rocksalt silver chloride [#225]; GFN1-xTB (tight binding); calculated max. energy gap near E_F: 1.878 eV; calculated energy gap between occupied and unoccupied states: 1.878 eV [measured: band gap 3.25 eV]
Ga3SiCN3 [#6], neutral N-on-Ga antisite defect (NGa) (site 1 of 3), 32-atom supercell; DFT-HSE06; mean radial shift ⟨Δr⟩ of the defect's first neighbours (negative if inward): -0.046 Å; largest displacement of a host atom: 0.380 Å